Computed values

formula; space group; system; method; result
Ti; Fm-3m, #225; -; DFT (PBEsol); "DOS within ~0.2 eV of E_F 1.647 states/eV per atom; average v_F 3.561 10⁵ m/s"
CoPt3Ge2Si2; Pm, #6; Pt_Co[0], 32-atom cell; DFT (PBEsol); DOS within ~0.4 eV of E_F 0.267 states/eV per atom
AlNbO4; Pbcn, #60; (010) surface, 5.6 Å film; DFT (r2SCAN); IP 7.76 eV
FeB-type HfSi; -; (100) surface, 6.8 Å film; DFT (PBE); DOS within ~0.2 eV of E_F 0.463 states/eV per atom